DFT results

With Boltzmann equation in r²SCAN+U, we obtain for CaCuO2 (P4/mmm) (remark: without scattering by spins) a ratio of the best direction's lattice thermal conductivity to the worst's at 300 K by the Boltzmann equation in r2SCAN+U of 1.49, a lattice thermal conductivity in its worst direction at 300 K by the Boltzmann equation in r2SCAN+U of 7.58 W/(m K) and a mean lattice thermal conductivity in r2SCAN+U at 300 K of 10.1 W/(m K).